Calculated properties

Within HSE06 hybrid DFT, S on O's site next to Ti on Hf's site in monoclinic HfO2 [P21/c] (charge -2, spin 1, on the O site with 3 Hf at a mean 2.08 Å, about C1 symmetry, nucleus: Ti with 6 O at 2.16 to 2.31 Å and 1 S at 2.33 Å, part of the defect and with the most spin) (remark: transition-metal guests' couplings missed their lab check; the orbital term is left out, and may be large) is found to have an A_dip(⁴⁷Ti) (A∥ = A_iso + 2A_dip) of -2.93 MHz.
The reaction Al-O + HCl → Al-Cl + H-O of one molecule with one Al-O bond in a-Al2SiO5 (at one 1.7 Å bond picked for a low transition state and for a low product, with the attacked Al bonded to 4 O, and the leaving O to 2 Al at an angle of 126° to the bond, before the molecule comes) was studied in r2SCAN+rVV10 (remark: a learned potential made the glass), where its Bader charge on the attacked Al atom equals 2.48 e and its net atomic charge of the leaving O from Bader analysis equals -1.62 e.
The reaction O-SiH2Me* + O3 → O-SiH2(OOOMe)* (oxidant's insertion; following O-H* + SiH3Me → O-SiH2Me* + H2; the grafted Si is bonded to one O of the surface) on SiO2(101) surface (α-cristobalite) bearing 4.9 OH/nm² as single silanols (1.63 nm² slab cell) was studied in r2SCAN+rVV10, where its ZPE correction to the activation barrier, relative to the adsorbed state equals -0.03 eV, its zero-point vibrational energy (ZPVE) correction to the TS energy, relative to the separated reactants equals 0.00 eV, its change in the pre-reaction adsorption energy on including ZPE equals 0.03 eV and its zero-point vibrational energy (ZPVE) correction to the reaction energy of the product relative to the separated reactants equals 0.18 eV.
Within harmonic transition-state theory on optB88-vdW//rev-vdW-DF2, the reaction Ni(dmap)2* → Ni(dmap)* + dmap* on Ni/Si-terminated NiSi(111) precovered with 3.9 CH3 per nm² (1.54 nm² cell, dmap: 1-dimethylamino-2-propoxide) (remark: the same calculation in rev-vdW-DF2 missed its lab check on clean surfaces' barriers; a bond is so stretched that an adsorbate may be little more than its pieces; the barrier may be far too high, as the path may not begin at the reactant's lowest pose; the saddle has no imaginary mode on a rigid slab; the layer rearranges into a higher form than its reference, and a lower one may exist; DFT didn't follow the whole path; may be too fast, as any rise to the separated fragments isn't counted) is found to have a decadic logarithm of the forward rate coefficient in s⁻¹ at 200 °C of -9.5, a decadic logarithm of the forward rate coefficient in s⁻¹ at 300 °C of -5.7 and a decadic logarithm of the forward rate coefficient in s⁻¹ at 400 °C of -3.0.
A neutral Mg atom on Ga's site in clean (110)-oriented GaAs surface (1.35 nm² slab cell) was studied in r2SCAN+rVV10, where its average length of the bonds to the host lattice formed by magnesium in the topmost atomic plane equals 2.57 Å, its mean distance from Mg in the second atomic layer to its bonded host neighbours equals 2.59 Å, its mean distance from Mg in the third atomic layer to its bonded host neighbours equals 2.55 Å, its average Mg bond length to host neighbours, 4th atomic layer equals 2.53 Å and its mean Mg-host bond distance (Mg in the 6th atomic layer) equals 2.54 Å.
Within HSE06+D3(BJ)//r2SCAN+rVV10, a 6-atom Mg cluster on Si(100)-(2×1), with one H on each dimer atom (lowest form found, unreacted with the surface) (remark: the same calculation in r2SCAN+rVV10 missed its lab check; a larger cell may hold a lower, longer shape; rests on an intact structure that is metastable against reacting with the surface) is found to have a cohesive energy per atom of the adsorbed cluster, including its bonding to the surface, vs. free atoms (positive = bound) of 0.71 eV.
Titanium interstitial migration in Nb4N3 [#139] was studied in r2SCAN meta-GGA, where its q_Bader(Ti) at the transition state equals 1.41 e, its local magnetic moment on Ti in the transition state equals 0 μB, its transition-state relaxation volume equals 19.3 Å³ and its minimum Ti-N distance at the transition state equals 2.08 Å.
a free-standing (011) film of 8 cation layers cut from polar orthorhombic (Pca21) ZrO2 (polar axis c, with 1 × (3 O replaced by 2 N) on each face per 38 Å² cell) was studied in r2SCAN+rVV10 (remark: not checked against measurements), where its Δd_1,2/d_bulk (cation layers counted from the positive-polarization face) equals -9.1 %, its Δd_2,3/d_bulk (cation layers counted from the positive-polarization face) equals 1.0 %, its Δd_3,4/d_bulk (cation layers counted from the positive-polarization face) equals -4.9 %, its Δd_4,5/d_bulk (cation layers counted from the positive-polarization face) equals 2.8 %, its Δd_5,6/d_bulk (cation layers counted from the positive-polarization face) equals 2.4 % and its Δd_6,7/d_bulk (cation layers counted from the positive-polarization face) equals -2.2 %.
Within r2SCAN+rVV10, the reaction Si2Cl6 → SiCl3* + SiCl3* (dissociative adsorption; SiCl3 = trichlorosilyl) on bare Cu2O(111) (periodic cell with a 1.24 nm² cross section) is found to have a vacuum-referenced highest occupied level of the unreacted slab of -5.20 eV and a vacuum-referenced LUMO level of the slab prior to the reaction of -4.31 eV.
Within HSE06-D3//r2SCAN+rVV10, ZnEt2 adsorbed on β-Si3N4(10-10) with 4.5 NH2 and 4.5 NH per nm² (intact molecule, surface coverage 0.76 nm^-2) (remark: not checked against measurements) is found to have an E_ad (negative values indicate attraction to the surface) of -1.17 eV.
Li on Sc's site in ScAl7N8 [Cm] (an ordered alloy) was studied in r2SCAN meta-GGA, where its Bader charge of the Li atom in charge state +3 equals 0.86 e, its Bader charge of the Li atom in charge state 0 equals 0.87 e and its Bader charge of the Li atom in charge state -2 equals 0.87 e.
HI adsorbed on the Ru(0001) surface at an ethylbenzene precoverage of 1.3 nm⁻² (1.59 nm² cell, PhEt: ethylbenzene) was studied in rev-vdW-DF2 (remark: this method missed its lab check on clean surfaces), where its adsorption energy, with more negative values meaning stronger binding equals -0.79 eV.
Within r2SCAN+rVV10, the reaction Si-H + HCl → Si-Cl + H2 of one molecule with one Si-H bond in a-Si:H supercell of composition H12Si108 (hydrogen atomic fraction 10%) (at one 1.49 Å bond picked as typical, with the attacked Si bonded to 2 H and 2 Si, and the leaving H to 1 Si, with the molecule beside it, before it reacts) (remark: a learned potential made the glass) is found to have a Bader charge on the attacked Si atom of 0.90 e, a net atomic charge of the leaving H from Bader analysis of -0.57 e, a Bader charge of the molecule-derived Cl of -0.53 e and a Bader charge q(H) of the transferred atom of 0.33 e.
the reaction Pt(CH3)3(Cp)* → Pt(CH2)(CH3)2(Cp)* + H* on Si-terminated PtSi(011) (axes b < a < c) precovered with 15.8 Si per nm² (simulation cell of 1.58 nm² in the surface plane) was studied in harmonic transition-state theory on RPBE//rev-vdW-DF2 (remark: the search may have missed a lower arrangement of the layer; may be too fast, as any rise to the separated fragments isn't counted), where its log10 of the reactive sticking probability at 300 °C equals -23.7.
Zn on In's site in bixbyite In2O3 [Ia-3] (on the In site with 6 O neighbours at a mean 2.19 Å, net spin 1 μB at charge 0 and 0 μB at charge -1, in a metastable form at charge 0) was studied in DD-r2SCAN (remark: the same atoms are lower as another defect; such values missed their lab check), where its Franck–Condon relaxation energy in charge state 0 after a vertical transition from charge state -1 equals 0.73 eV, its HR factor, q = 0, starting at the q = -1 geometry equals 22, its effective phonon energy ħΩ in charge state 0, along the 0/-1 configuration coordinate equals 26 meV, its Franck–Condon relaxation energy in charge state -1 after a vertical transition from charge state 0 equals 1.37 eV, its HR factor, q = -1, starting at the q = 0 geometry equals 36 and its effective phonon energy ħΩ in charge state -1, along the 0/-1 configuration coordinate equals 35 meV.
An O atom (bonded to 3 Ga; 3.72 Å from the defect) at an O vacancy holding one H (charge +1; as H on metal; the missing O was bonded to 2 Ga and 2 Zn; nearest metals Ga at 1.7 Å, Ga at 2.2 Å, Zn at 2.5 Å, Zn at 2.5 Å and Zn at 2.9 Å) in amorphous oxide of Ga and Zn in the atomic ratio 2:1 was studied in LAK on r2SCAN geometries (remark: such values missed their lab check; a learned potential made the glass), where its C_Q(¹⁷O) equals 5.22 MHz.
Interstitial H next to interstitial H in cubic Y2O3 [Ia-3] (charge +1, spin 1/2, about C1 symmetry, nucleus: O with 4 Y at 2.24 to 2.32 Å and 1 H at 2.54 Å, 2.54 Å from the atom with the most spin) was studied in PBEsol on HSE06 geometries (remark: this charge is never the stable one), where its ¹⁷O isotropic hyperfine coupling constant equals -9.32 MHz, its axial component of the ¹⁷O hyperfine tensor, (A∥ − A_iso)/2 equals -9.65 MHz, its nuclear quadrupole coupling constant of ¹⁷O equals -1.24 MHz and its site spin magnetisation (Voronoi-cell integration) equals 0.060 electrons.
Within r2SCAN meta-GGA, cubic SrTiO3 (Pm-3m) with W on 3.7% of the Ti sites (6.2×10²⁰ cm⁻³) (periodic array of neutral dopants, at the undoped r2SCAN lattice, no spin-orbit coupling) (remark: not checked against measurements) is found to have a doping-induced shift of the lowest sublevel of the split valence band edge of -0.203 eV, a spectral weight of the lowest sublevel of the split valence band edge of 15 %, a doping shift ΔE_v of the second-lowest-energy component of the split VB edge of -0.048 eV and a spectral weight w of the second-lowest-lying state split from the VB edge of 84 %.
Within ωB97M-V/SMD//B3LYP-D4, Si–N bond cleavage in Si(NHSiH3)(OH)2-NHSiH3 (a silicon nitride cluster model) by OH⁻ with N(CH3)4⁺ in aqueous solution (associative route in 1 M pre-associated etchant with 3 extra explicit solvent waters) (remark: this method missed its lab check) is found to have a product complex (PC) electronic energy relative to infinitely separated reactants of -111.2 kJ/mol.
Within HSE06 hybrid DFT, an O vacancy holding one H (charge 0; as H on metal; the missing O was bonded to 2 In, 1 Ga and 1 Zn; nearest metals In at 1.9 Å, In at 2.5 Å, Zn at 2.6 Å, Ga at 2.9 Å and Zn at 3.4 Å) in amorphous InGaZnO4 of low density (4.75 g/cm³) (remark: not checked against measurements; a learned potential made the glass; it may ionize in a larger cell) is found to have an E(q) − [E(q+1) + E(q−1)]/2 (positive means charge state q is never stable) of 0.27 eV.
Within LDA on r2SCAN+rVV10 geometries, an O vacancy at the 180° domain wall on (11-20) in wurtzite ZnO (armchair inversion domain boundary, charge state 0, one defect per 116 Å² of wall area) (remark: not checked against measurements) is found to have a defect–wall interaction energy, with attraction counted as positive of 0.107 eV and an absolute value of the defect energy difference between the two domains of 0.000 eV.
The reaction B(C2H5)3(g) → B(C2H5)2* + C2H5* (dissociative adsorption; B(C2H5)2 goes to the N atom and C2H5 to the Ga atom) at two bonded surface atoms (bare Ga and bare N) on adsorbate-free GaN(11-20) (periodic cell with a 1.14 nm² cross section) was studied in RPBE//r2SCAN+rVV10 (remark: not checked against measurements), where its reactant adsorption energy (negative if bound) equals 0.19 eV and its reaction energy ΔE (separated reactants → product) equals -0.54 eV.
Within rev-vdW-DF2, TiF4 adsorbed on Al-terminated γ-TiAl(110) precovered with 3.7 CH3CH(CH2)CH3 per nm² (1.37 nm² cell) (remark: the surface itself rearranges; may include a further rebuilding of the surface) is found to have a shortest adsorbate-surface Ti-Ti bond length of 2.64 Å, a minimum bond length from adsorbed-species titanium to surface aluminum of 2.79 Å, a minimum bond length from adsorbed-species fluorine to surface aluminum of 1.85 Å and a maximum Ti-F bond length within the adsorbate of 1.99 Å.
Within PBEsol ΔSCF on r2SCAN+rVV10 geometries, a Cl atom (bonded to Al) of intact adsorbed AlCl3 on bare W(110) (coverage 0.88 per nm²) (remark: its lab check passed, but had no case like this; at best metastable, as a reacted form is lower; a charge-transfer final state, so the main line may lie higher) is found to have a Cl 2p3/2 core-level binding energy (CLBE, Fermi-level reference, aligned to one measured peak) of 198.56 eV.